Computed values

At the HSE06 level, orthorhombic Ti2TaMoPt4Al8 (space group Fmm2) (remark: doubtful: it includes the strain energy of another functional's geometry) shows a formation energy of -0.53 eV per atom.
At the PBEsol level, Ca3In4O9 (space group R32) shows a formation energy of -2.11 eV per atom.
At the LDA level, tetragonal V7Si (space group I4/mmm) (remark: doubtful: it includes the strain energy of another functional's geometry) shows a formation energy of -0.15 eV per atom.
According to r2SCAN, triclinic Co2Ni5RuGe2Si6 (space group P1) has a formation energy of -0.35 eV per atom.
According to PET-OMat-S (machine-learned potential), HfTiZrNi4Si4 (space group Imm2) has a formation energy of -0.84 eV per atom.
According to r2SCAN, hexagonal Ca2VIr3 (space group P6_3/mmc) has a formation energy of -0.54 eV per atom.
At the LDA level, monoclinic In3Ga2As3PSb (space group Cm) (remark: doubtful: it includes the strain energy of another functional's geometry) shows a formation energy of -0.16 eV per atom.
At the MS-PBEl level, monoclinic Zr4Ta2NbVGe4 (space group C2/m) (remark: doubtful: it includes the strain energy of another functional's geometry) shows a formation energy of -0.74 eV per atom.
At the SevenNet-0 (machine-learned potential) level, rhombohedral V4Cr (space group R-3m) shows a formation energy of -0.07 eV per atom.
At the r²SCAN-L level, monoclinic In3GaAs2Sb2 (space group C2/m) (remark: doubtful: it includes the strain energy of another functional's geometry) shows a formation energy of -0.03 eV per atom.
According to r²SCAN+SOC, rhombohedral Ta2W5 (space group R-3m) has a formation energy of -0.10 eV per atom.
According to HSE06, CoPt (space group P4/nmm) (remark: doubtful: it includes the strain energy of another functional's geometry) has a formation energy of -0.19 eV per atom. Measurements on CoPt (P4/mmm) find a formation enthalpy of -26.8 kJ/mol, or -0.139 eV/atom (ordered).
According to HSE06, Zn2Al7 (space group P-31m) (remark: doubtful: it includes the strain energy of another functional's geometry) has a formation energy of 0.03 eV per atom.
According to MS0, tetragonal Ta6PdRhPt4 (space group I4/mmm) has a formation energy of -0.66 eV per atom.
According to PBEsol+D3(BJ), rhombohedral Cs4BeP2 (space group R-3m) (remark: doubtful: it includes the strain energy of another functional's geometry) has a formation energy of -0.38 eV per atom.
At the PBEsol level, CaPtGe (space group Imm2) shows a formation energy of -0.92 eV per atom.